First-principles data

Formula & System & Method & Remark & Reaction energy ΔE for taking up the ligand [eV] \\
\hline
LaCl$_{3}$ surface with (10$\bar{1}$0) orientation & reaction La(OCH3)2* + Cl* + CH3OH(g) → La(OCH3)3* + HCl(g) at a top La atom (originally bonded to 8 Cl), lateral cell area of 1.96 nm² & RPBE//r²SCAN+rVV10 & not checked against measurements; a state may be metastable & 0.78 \\
amorphous ZrF4 & reaction ZrI* + F* + HI(g) → ZrI2* + HF(g) at a top Zr atom (originally bonded to 6 F), 1.39 nm² cell & ωB97M-V//r²SCAN+rVV10 & not checked against measurements; one site of one small amorphous model & 0.74 \\
CaF$_{2}$ surface with (111) orientation & reaction Ca* + F* + H(Me2amd)(g) → Ca(Me2amd)* + HF(g) (Me2amd = N,N'-dimethylacetamidinate) at a top Ca atom (originally bonded to 7 F), lateral cell area of 1.52 nm² & r²SCAN+rVV10 & not checked against measurements & 1.32 \\
sixfold-coordinated site on GaF$_{3}$(01$\bar{1}$2) & reaction Ga* + F* + Ga(NMe2)3(g) → Ga(NMe2)* + GaF(NMe2)2(g) at a top Ga atom (originally bonded to 6 F), lateral cell area of 2.01 nm² & rev-vdW-DF2//r²SCAN+rVV10 & not checked against measurements; a state may be metastable & -0.54 \\